First-principles data

| Crystal | Theory | Remark | Result |
|---|---|---|---|
| Al substituting for W in free-standing monolayer 2H-WSe<sub>2</sub> | r2SCAN+rVV10 | a lower bound, as the guest's own compounds aren't counted; not checked against measurements | E<sub>f</sub> (q = 0, W-rich, μ_Al = μ(fcc Al)) 2.35 eV; E<sub>f</sub> (q = 0, Se-rich, μ_Al = μ(fcc Al)) 0.73 eV |
| adatom of Mo on free-standing monolayer MoS2 (2H) under 2% biaxial compression | HSE | the same atoms are lower as another defect; not checked against measurements | E<sub>f</sub>(q = 0), μ_Mo = μ(bcc Mo) 4.70 eV; formation energy in charge state 0 with the chemical potentials at the Mo-rich limit 4.70 eV; formation energy in charge state 0 with the chemical potentials at the S-rich limit 7.58 eV |